Simulation summary

the reaction Ir(MeCp)(cod)(g) + 75/4 O2(g) → Ir(s) + 14 CO2(g) + 19/2 H2O(g), cod: 1,5-cyclooctadiene / r2SCAN+rVV10//rev-vdW-DF2 (remark: this method missed its lab check, putting depositions too far uphill) / electronic contribution to the reaction energy -77.20 eV / free energy of reaction, ΔG_r, at 200 °C and a partial pressure of 1 bar for each gas -79.20 eV / free energy of reaction, ΔG_r, at 300 °C and a partial pressure of 1 bar for each gas -79.71 eV / free energy of reaction, ΔG_r, at 400 °C and a partial pressure of 1 bar for each gas -80.22 eV
isolated neutral As–Bi atom pair, lowest electronic state found, head-on collision, by centre-of-mass energy / scalar-relativistic r2SCAN (remark: not checked against measurements) / minimum approach distance at an energy of 300 eV 0.950 Å / minimum approach distance at an energy of 1000 eV 0.705 Å / minimum approach distance at an energy of 3000 eV 0.514 Å
P21/c monoclinic phase of ZrO₂ with Sr dopants on 6.25% of cation sites and Mo co-dopants on 6.25%, stress-free, one quasi-random Zr28Sr2Mo2O64 cell / r2SCAN+rVV10 / mean atomic charge of Sr from Bader analysis 1.58 e / mean atomic charge of Zr from Bader analysis 2.68 e / mean atomic charge of Mo from Bader analysis 2.85 e / mean atomic charge of O from Bader analysis -1.31 e
SiH2(NMe2)2 adsorbed on bare α-Al2O3(0001), coverage 0.73 per nm², intact / RPBE-D3//r2SCAN+rVV10 (remark: not checked against measurements; partly dissociated, with a bond stretched by over 18%; a bond of the surface opens) / adsorption energy, defined as E(adsorbate/surface) − E(surface) − E(free adsorbate) -2.98 eV
thermal atomic layer deposition of Ru on Ru(0001) using Ru(CH₂CHCHCH₂)(CO)₃, O₂ and NH₃, pulsed in that order, doses: 10 Pa for 2 s then 100 Pa for 10 s then 100 Pa for 10 s, with 5 s purges / a mean-field microkinetic model on optB88-vdW//rev-vdW-DF2 (worse than guessing on published processes) (remark: this model missed its lab check; the precursor already loosens a ligand as it lands; the model has no sink for the precursor's carbon, so any that stays limits growth; self-limited growth) / net Ru loading per cycle at T = 300 °C 4.0 atoms/nm² / net Ru loading per cycle at T = 400 °C 4.5 atoms/nm²
bare copper(111), reaction HfCl4 → HfCl3* + Cl* at a full inhibitor layer of CF3COOH (bound by CF3COOH → C2O2F3* + ½ H2; 6.1 per nm²), less one molecule per cell,, 1.48 nm² cell / r2SCAN+rVV10 (remark: not checked against measurements; the inhibitors move aside, over an unknown barrier) / reaction energy from the separated reactants to the adsorbed products -1.55 eV
amorphous In-Ga-Zn oxide (In:Ga:Zn = 3:1:1), O atom (bonded to 3 In and 1 Zn; 3.61 Å from the defect) at an O vacancy (charge 0; the missing O was bonded to 1 In and 3 Zn; nearest metals In at 1.2 Å, Zn at 2.0 Å, Zn at 2.4 Å, Zn at 2.8 Å and Zn at 3.3 Å) / DFT (r2SCAN) (remark: not checked against measurements; a learned potential made the glass; with the core hole its sign may differ) / O 1s binding energy shift in the initial-state approximation, relative to the O mean in the pristine film -0.14 eV / initial-state ΔBE(O 1s) vs. the same atom without the defect -0.11 eV
product complex of the gas-phase reaction Hf(CH3O)3Cp + Si(OH)2(OSiH3)2 → Hf(OSi(OH)(OSiH3)2)(CH3O)2Cp + CH3OH, singlet; second reactant: a molecular model of a geminal silanol; surface modeled: silica / PBE0-D3(BJ)//ωB97X-D3(BJ) (remark: not checked against measurements) / H − H(separated reactants) at 298 K -76.9 kJ mol⁻¹
reaction Mo(C6H6)(CO)3(g) + 3/4 CH3CH2OH(g) → Mo(s) + 5/4 C6H6(g) + 3/4 CH3CHO(g) + 3/2 CO2(g) / rev-vdW-DF2 (remark: this method missed its lab check, putting depositions too far uphill) / electronic contribution to the reaction energy -0.70 eV / free energy of reaction, ΔG_r, at 200 °C and a partial pressure of 1 bar for each gas -1.77 eV / free energy of reaction, ΔG_r, at 300 °C and a partial pressure of 1 bar for each gas -1.98 eV / free energy of reaction, ΔG_r, at 400 °C and a partial pressure of 1 bar for each gas -2.18 eV
CoSi₂ [Fm-3m], shear displacement of 1/2[1-10] across the (111) slip plane, between atomic planes 1.49 Å apart, under 2% compressive biaxial strain in the plane / DFT (r2SCAN) / Burgers vector magnitude of the slip 3.684 Å
beta-SiC, Si-site Mo (MoSi), neutral, 2 unpaired electrons, 1e20 defects/cm³, 300 K, relaxation-time approximation / HSE06 (partly with r2SCAN force constants) + T-matrix and Boltzmann transport (remark: the same calculation in r2SCAN missed its lab check; leaves out scattering by the defect's spin or reorientation; may not be converged in the phonon mesh; from a small supercell, whose images affect the defect strongly) / ν at 50% cumulative κ_L 2.7 THz / mean free path below which phonons carry 50% of the heat 680 nm
gaseous B(NMe3), name: (trimethylamine)boron / ωB97X-D3(BJ) / d(B–N) 1.686 Å
cubic diamond (C), Cu at a substitutional site (CuC), charge +1, spin 1, about C3v symmetry, nucleus: Cu with 7 C at 1.79 to 2.48 Å, part of the defect and with the most spin / r2SCAN on HSE06 geometries (remark: transition-metal guests' couplings missed their lab check; the orbital term is left out, and may be large) / axial hyperfine parameter b of copper-63 (A∥ = a_iso + 2b) -82.7 MHz
gaseous Mo(EtCp)(NO)⁻, quartet, anion of: (ethylcyclopentadienyl)(nitrosyl)molybdenum / r2SCAN-D4//ωB97X-D3(BJ) (remark: the doublet is spin-contaminated, so the true gap may differ much) / doublet-state electronic energy with respect to the quartet state 0.32 eV
clean (110) surface of tungsten, surface W atom (bonded to 10 W, and to Si of the adsorbate; level with the adsorbate-free surface's top heavy atom) beside the adsorbed product of the step SiMe3(NMe2) → SiMe3* + NMe2*, coverage 0.88 per nm² / r2SCAN ΔSCF on r2SCAN+rVV10 geometries (remark: its lab check passed, but had no case like this; the product may have lower forms) / binding energy of the W 4f7/2 photoemission line (zero at the Fermi level, calibrated using one measured line) 31.03 eV / W 4f7/2 chemical shift referenced to the substrate's own W 4f7/2 line -0.36 eV / initial-state term of ΔE_B(W 4f7/2) relative to the substrate line -0.23 eV / final-state component of the W 4f7/2 CLS (referenced to the substrate line) -0.13 eV
gas-phase dissociative electron attachment e⁻ + Rh(acac)(cod) → Rh(cod) + acac⁻, acac: acetylacetonato, cod: 1,5-cyclooctadiene / ωB97M-V//ωB97X-D3(BJ) (remark: not checked against measurements) / reaction threshold energy from thermochemistry at 0 K 1.57 eV
Al/P co-substituted anatase TiO₂ with 1 Al and 1 P on the Ti sublattice per 8 f.u., lowest arrangement found, stress-free, space group P1, the ideal anatase cell's axes a ≤ b / DFT (LDA) (remark: not checked against measurements) / a-axis length 3.619 Å / b-axis lattice constant 3.806 Å / c 9.541 Å / V per formula unit 32.85 Å^3 / maximum deviation from 90° of the angles between lattice vectors 1.1 degrees
As₂Se₃ [C2/m], Se-site Br (BrSe), on the 4i site with 3 As neighbours at a mean 2.62 Å / hybrid DFT (HSE06) (remark: this method missed its lab check) / maximum stable charge state, q_max 1 e / lowest stable charge state -1 e
low quartz (SiO₂), C in an interstitial position (Cᵢ), charge 0, C1 symmetry, local vibrational mode: the 2nd highest of 2, an asymmetric Si-C-Si stretch, in a phonon gap / DFT (r2SCAN) (remark: its lab check passed, but had no case like this) / ω_harm 1018 1/cm / harmonic LVM frequency (defect carbon as ¹³C instead of ¹²C) 990 1/cm
dissociation of adsorbed CH₃CH₂CH into adsorbed CH₃CH₂C and H on Si/Ti-terminated C54 TiSi₂(131) (a < b < c setting) / harmonic transition-state theory on rev-vdW-DF2 (remark: this method missed its lab check on barriers) / lg(k_fwd/s⁻¹) at 200 °C 5.5 / lg(k_fwd/s⁻¹) at 300 °C 6.8 / lg(k_fwd/s⁻¹) at 400 °C 7.8 / common logarithm of the rate constant of the back reaction in s⁻¹ per site, at 300 °C and unit coverages 8.7
one hafnium atom on an unsupported, defect-free monolayer of 1T-ZrS₂, where it lands, in a periodic sheet of 48 atoms / HSE06+rVV10 on r2SCAN+rVV10 geometries / E_HOMO vs. vacuum level on the side with the atom -5.22 eV / LUMO level, with the atom-side vacuum level as zero -4.56 eV
Si [Fd-3m], under a constant hydrostatic pressure of 4 GPa, in shear on (111) along [11-2], other stresses relaxed, stress and strain counted from the hydrostatic state / DFT (r2SCAN) / normal strain ε_n across the shear plane at γ = 42% -2.2 %
gaseous LaCl3(SMe2)⁻, doublet, anion of: trichloro(dimethyl sulfide)lanthanum / ωB97X-D3(BJ) / most positive spin population of an individual chlorine atom from Hirshfeld analysis 0.02 / Hirshfeld spin population on the dimethyl sulfide ligand 0.12
ZnMgO₂ [Pmc2₁], Mg-site Sc (ScMg), an ordered alloy / DFT (r2SCAN) / Bader charge of the Sc atom in charge state +1 2.03 e